DFT results

With LAK, we obtain for a freestanding sheet of MoW3Se8 (fixed MoW3S8 cell) an effective mass of electrons of 1.21 mₑ. With GGA-PBE, we obtain for Ga3AlO6 (space group Cm) (+3% strain along the [001] axis, no transverse cell relaxation) an effective mass of electrons of 0.26 mₑ. With r²SCAN, we obtain for a freestanding sheet of Sn2AsPCl2 an effective mass of electrons of 0.13 mₑ. With GGA-PBE, we obtain for Sb3V3N8 (space group Pm) an effective mass of electrons of 1.28 mₑ. Calculations on lanthanum orthoniobate (space group P-4m2) with mBJ (remark: doubtful) yield an effective mass of electrons of 0.94 mₑ. Calculations on Sc3In2N5 (space group I4/mmm) ((110) in-plane biaxial strain of +0.75%) with GGA-PBEsol (remark: doubtful: the gap is so narrow that the bands may be inverted) yield an effective mass of electrons of 0.24 mₑ. Calculations on CdHfSi2O7 (space group C2) ((100) in-plane biaxial strain of -1.6%) with GGA-PBEsol yield an effective mass of electrons of 0.47 mₑ. With LDA, we obtain for bridgmanite (MgSiO3) (space group Pnma) (+1.5% uniaxial strain along [100]) an effective mass of electrons of 0.44 mₑ. Calculations on LaYAl2O6 (space group P-3m1) with GGA-PBE yield an effective mass of electrons of 0.40 mₑ. With PW91, we obtain for rock-salt NaF (space group Fm-3m) an effective mass of electrons of 0.56 mₑ. With PBEsol+D3(BJ), we obtain for CsCNS (space group Pnma) (applied [010]–[001] shear of +2.4%) an effective mass of electrons of 0.88 mₑ. With PBE+D3(BJ), we obtain for MoCrS4 (space group P-6m2) ((0001) in-plane biaxial strain of -1.2%) an effective mass of electrons of 1.27 mₑ. Calculations on BeZnSeTe (space group P3m1) with r2SCAN+D3(BJ) yield an effective mass of electrons of 0.17 mₑ. Calculations on Li2TaNbO6 (space group Fm-3m) (at a pressure of 5 GPa) with mBJ (remark: doubtful) yield an effective mass of electrons of 0.53 mₑ. Calculations on Mg2Hg3S4Se (space group R3m) with optB86b-vdW yield an effective mass of electrons of 0.06 mₑ. Calculations on TaNb2AsO10 (space group Pm) (uniaxially strained by -1% along [010]) with GGA-PBEsol (remark: doubtful: the gap is so narrow that the bands may be inverted) yield an effective mass of electrons of 0.83 mₑ. With revPBE+D3(BJ), we obtain for AgLi6BiO6 (space group R-3m) an effective mass of electrons of 0.33 mₑ. Calculations on SrPbHfTiO6 (space group I-4) (+2% biaxial strain in (100), no Poisson relaxation) with GGA-PBEsol (remark: doubtful) yield an effective mass of electrons of 1.11 mₑ. With GGA-PBEsol, we obtain for In3AlP3As (space group Aem2) an effective mass of electrons of 0.07 mₑ. Calculations on BaSnHf2O6 (space group P4/mmm) with SCAN yield an effective mass of electrons of 0.85 mₑ. Calculations on SnSiO4 (space group C2) (at a pressure of 3 GPa) with LDA yield an effective mass of electrons of 0.52 mₑ. Calculations on Li2TaSbO6 (space group R3) with LDA yield an effective mass of electrons of 0.74 mₑ. With LDA, we obtain for Ga3AlN4 (space group Pm) (applied [010]–[001] shear of +4.5%) an effective mass of electrons of 0.21 mₑ. With GGA-PBE, we obtain for Cd2As3I (space group C2/c) (+4.5% biaxial strain in (001), no Poisson relaxation) an effective mass of electrons of 0.29 mₑ.